Computed values

monoclinic BiCuO2 in P2_1/m, monoclinic by r²SCAN+rVV10 -> elastic constant (C11) 109 GPa, elastic constant (C12) 42.9 GPa, elastic constant (C13) 27.5 GPa, elastic constant (C22) 116 GPa, elastic constant (C23) 42.7 GPa, elastic constant (C33) 73.0 GPa
orthorhombic MnAl2WO8 in Cmmm, orthorhombic by r²SCAN+U shifted to the HSE06 gap -> calculated onset above band gap 0.66 eV, onset of direct absorption at 10 per μm 3.75 eV, direct absorption at 589 nm 0.00 per μm, efficiency of an ideal solar cell 0.5 μm thick by direct absorption 4.6 %
rhombohedral Y8SiAs4S3 in R-3m, rhombohedral by r2SCAN -> interband ε2 (0.5 eV) 6.2, interband ε2 (0.75 eV) 2.2, interband ε2 (1 eV) 2.0, interband ε2 (1.25 eV) 5.1, interband ε2 (1.5 eV) 6.8, interband ε2 (2 eV) 6.2
Mg2AgIn3 in Pmm2 by r2SCAN -> width of hyperbolic range 0.00 eV, mean interband ε2 from 800 to 2500 nm 51